formula  space group  method  remark  result
CsKS  F-43m  PBEsol  -  modulus of rigidity (Hill average) 5.71 GPa; E_Hill 15.45 GPa; second-order elastic constant C11 30.37 GPa; second-order elastic constant C12 11.11 GPa; second-order elastic constant C44 3.97 GPa
InSbS  P21/m  PET-OMat-S (machine-learned potential)  -  modulus of rigidity (Hill average) 11.45 GPa; E_Hill 27.78 GPa; Voigt-Reuss-Hill Poisson ratio ν_VRH 0.213; longitudinal wave speed cL in a polycrystal 2.496 km/s; speed of sound (shear waves, polycrystal) 1.507 km/s; θD^el 160.6 K
trigonal TlSrO6I  P312  PBEsol  -  modulus of rigidity (Hill average) 33.55 GPa; E_Hill 88.47 GPa; second-order elastic constant C11 168.6 GPa; second-order elastic constant C12 99.77 GPa; second-order elastic constant C13 46.50 GPa
orthorhombic Pd2Ni4Mg3Sb3  Imm2  MACE-MPA-0 (machine-learned potential)  -  modulus of rigidity (Hill average) 27.42 GPa; E_Hill 75.74 GPa; Γ-point frequency of the computational cell's topmost phonon branch 256.5 cm⁻¹; energy of mixing ΔE_mix (reference states: MgPd2Sb and MgNi2Sb, both in space group Fm-3m) 17.83 meV atom⁻¹; Voigt-Reuss-Hill Poisson ratio ν_VRH 0.381; longitudinal wave speed cL in a polycrystal 4.283 km/s
tetragonal AlCa4As  P4/mmm  PET-OMat-S (machine-learned potential)  -  modulus of rigidity (Hill average) 16.31 GPa; E_Hill 41.24 GPa; second-order elastic constant C11 46.71 GPa; second-order elastic constant C12 27.84 GPa; second-order elastic constant C13 12.49 GPa; second-order elastic constant C33 62.90 GPa
monoclinic Zn5SeS3Te  Cm  Stillinger-Weber (force field)  -  modulus of rigidity (Hill average) 34.88 GPa; E_Hill 92.20 GPa; Γ-point frequency of the computational cell's topmost phonon branch 443.9 cm⁻¹; energy of mixing ΔE_mix (reference states: Zn5Se4Te and Zn5S4Te, both in space group Imm2) 4.299 meV atom⁻¹; Voigt-Reuss-Hill Poisson ratio ν_VRH 0.322; longitudinal wave speed cL in a polycrystal 5.323 km/s
tetragonal Al2InCo3  P4/mmm  MACE-MPA-0 (machine-learned potential)  -  modulus of rigidity (Hill average) 84.98 GPa; E_Hill 216.4 GPa; second-order elastic constant C11 256.0 GPa; second-order elastic constant C12 108.8 GPa; second-order elastic constant C13 123.7 GPa; second-order elastic constant C33 210.2 GPa
BaAgZn2Ga  Imm2  PET-OMAD-S (machine-learned potential)  -  modulus of rigidity (Hill average) 16.72 GPa; E_Hill 45.31 GPa; Voigt-Reuss-Hill Poisson ratio ν_VRH 0.355; longitudinal wave speed cL in a polycrystal 3.318 km/s; speed of sound (shear waves, polycrystal) 1.573 km/s; θD^el 188.3 K
tetragonal Pt3V5  P-4m2  PET-MAD-S 1.6 (machine-learned potential)  -  modulus of rigidity (Hill average) 69.14 GPa; E_Hill 188.0 GPa; second-order elastic constant C11 387.9 GPa; second-order elastic constant C12 126.1 GPa; second-order elastic constant C13 149.6 GPa; second-order elastic constant C33 381.3 GPa
trigonal HgMnSeTe  P3m1  PET-OMat-S (machine-learned potential)  not the ground state  modulus of rigidity (Hill average) 11.96 GPa; E_Hill 32.51 GPa; second-order elastic constant C11 53.79 GPa; second-order elastic constant C12 32.34 GPa; second-order elastic constant C13 26.96 GPa; second-order elastic constant C33 65.14 GPa
orthorhombic GaInAl2AsSb3  Amm2  PBEsol  -  modulus of rigidity (Hill average) 26.84 GPa; E_Hill 68.63 GPa; Voigt-Reuss-Hill Poisson ratio ν_VRH 0.279; hardness (Vickers, empirical estimate) 4.053 GPa; longitudinal wave speed cL in a polycrystal 4.223 km/s; speed of sound (shear waves, polycrystal) 2.340 km/s
In3AlAs3Sb  R3m  MACE-MPA-0 (machine-learned potential)  -  modulus of rigidity (Hill average) 20.72 GPa; E_Hill 54.64 GPa; second-order elastic constant C11 82.59 GPa; second-order elastic constant C12 35.37 GPa; second-order elastic constant C13 30.78 GPa; second-order elastic constant C33 92.28 GPa
monoclinic Sc5Y3O4  C2  MACE-MPA-0 (machine-learned potential)  -  modulus of rigidity (Hill average) 50.49 GPa; E_Hill 130.1 GPa; Γ-point frequency of the computational cell's topmost phonon branch 397.1 cm⁻¹; energy of mixing ΔE_mix (reference states: Sc2O and Y2O, both in space group I41/amd) 52.02 meV atom⁻¹; Voigt-Reuss-Hill Poisson ratio ν_VRH 0.289; longitudinal wave speed cL in a polycrystal 6.208 km/s
Ba3CaS4  Cmmm  PET-OMAD-S (machine-learned potential)  -  modulus of rigidity (Hill average) 26.38 GPa; E_Hill 67.12 GPa; Voigt-Reuss-Hill Poisson ratio ν_VRH 0.272; longitudinal wave speed cL in a polycrystal 4.549 km/s; speed of sound (shear waves, polycrystal) 2.545 km/s; θD^el 272.7 K
Mg3BN3  P4/mmm  LDA  -  modulus of rigidity (Hill average) 53.15 GPa; E_Hill 140.1 GPa; energy relative to the P63/mmc phase 22.36 meV atom⁻¹; Voigt-Reuss-Hill Poisson ratio ν_VRH 0.318; longitudinal wave speed cL in a polycrystal 8.293 km/s
orthorhombic Zn3SeTe2  Pmm2  Stillinger-Weber (force field)  -  modulus of rigidity (Hill average) 27.85 GPa; E_Hill 73.55 GPa; Voigt-Reuss-Hill Poisson ratio ν_VRH 0.321; longitudinal wave speed cL in a polycrystal 4.361 km/s; speed of sound (shear waves, polycrystal) 2.241 km/s; θD^el 250.8 K
hexagonal GaInZn2Ti2  P-6m2  PET-OMAD-S (machine-learned potential)  -  modulus of rigidity (Hill average) 62.11 GPa; E_Hill 156.4 GPa; second-order elastic constant C11 197.5 GPa; second-order elastic constant C12 91.12 GPa; second-order elastic constant C13 59.47 GPa; second-order elastic constant C33 167.8 GPa
orthorhombic Rh5Cr  Cmmm  PET-OMat-S (machine-learned potential)  -  modulus of rigidity (Hill average) 139.9 GPa; E_Hill 345.0 GPa; Voigt-Reuss-Hill Poisson ratio ν_VRH 0.233; longitudinal wave speed cL in a polycrystal 5.924 km/s; speed of sound (shear waves, polycrystal) 3.496 km/s; θD^el 482.0 K
GaPO4  C2221  PET-OMAD-S (machine-learned potential)  -  modulus of rigidity (Hill average) 22.70 GPa; E_Hill 46.81 GPa; Voigt-Reuss-Hill Poisson ratio ν_VRH 0.031; longitudinal wave speed cL in a polycrystal 3.827 km/s; speed of sound (shear waves, polycrystal) 2.663 km/s; θD^el 355.5 K
rhombohedral La2Ge2Te  R-3m  PET-OMat-S (machine-learned potential)  -  modulus of rigidity (Hill average) 15.46 GPa; E_Hill 42.30 GPa; second-order elastic constant C11 73.78 GPa; second-order elastic constant C12 49.13 GPa; second-order elastic constant C13 36.63 GPa; second-order elastic constant C33 86.94 GPa
tetragonal GaLiSe2  P-4m2  PBEsol  -  modulus of rigidity (Hill average) 16.93 GPa; E_Hill 44.72 GPa; second-order elastic constant C11 90.58 GPa; second-order elastic constant C12 13.31 GPa; second-order elastic constant C13 28.85 GPa
In7As2Sb5  R3m  PET-OMAD-S+D3(BJ) (machine-learned potential)  -  modulus of rigidity (Hill average) 20.92 GPa; E_Hill 54.84 GPa; second-order elastic constant C11 80.99 GPa; second-order elastic constant C12 33.22 GPa; second-order elastic constant C13 29.96 GPa; second-order elastic constant C33 86.47 GPa
trigonal Al8YLa3  P3m1  PET-OMat-S (machine-learned potential)  -  modulus of rigidity (Hill average) 48.08 GPa; E_Hill 116.5 GPa; second-order elastic constant C11 135.5 GPa; second-order elastic constant C12 33.36 GPa; second-order elastic constant C13 40.08 GPa; second-order elastic constant C33 109.8 GPa
CaAlSi  Imma  PET-OMAD-S (machine-learned potential)  -  modulus of rigidity (Hill average) 41.45 GPa; E_Hill 102.2 GPa; Voigt-Reuss-Hill Poisson ratio ν_VRH 0.233; longitudinal wave speed cL in a polycrystal 6.557 km/s; speed of sound (shear waves, polycrystal) 3.868 km/s; θD^el 478.1 K